When a C atom (in C14H17Ru; bonded to 2 H and 2 C; one of 2 alike) of the adsorbed product of the step Ru(EtCp)2 → C14H17Ru* + H* (Ru(EtCp)2 dissociates at a C-H bond of an ethyl's CH3) on Ru(0001)-p(2×2)-O (θ = 1/4, hcp sites) (coverage = 0.99/nm2) is calculated with PBEsol ΔSCF on r2SCAN+rVV10 geometries (remark: its lab check passed, but had no case like this; the product may have lower forms), the core-level C 1s binding energy (from the Fermi level, calibrated to one measured line) is 284.72 eV. We ran PBEsol ΔSCF on r2SCAN+rVV10 geometries on a C atom (in a molecule with no bond to the surface; bonded to 3 F and C) of intact adsorbed CF3COOH on amorphous SiO2 surface at a coverage of 4.1 Si-CH3 groups per nm² (coverage = 0.69/nm2) (remark: its lab check passed, but had no case like this; one small patch, and a learned potential made the glass) and found that its core-level C 1s binding energy (from the vacuum level of the adsorbate-free surface, calibrated to one measured line) is 297.53 eV. When a C atom (in C9H21O3Ti; bonded to H, O and 2 C; one of 3 alike) of the adsorbed product of the step O-H* + Ti(OiPr)4 → O-Ti(OiPr)3* + iPrOH on hydroxylated α-Al2O3(0001) slab carrying 15.3 bridging OH groups per square nanometer of surface (coverage = 0.73/nm2) is calculated with PBEsol ΔSCF on r2SCAN+rVV10 geometries (remark: its lab check passed, but had no case like this; the product may have lower forms), the core-level C 1s binding energy (from the vacuum level of the adsorbate-free surface, calibrated to one measured line) is 290.35 eV.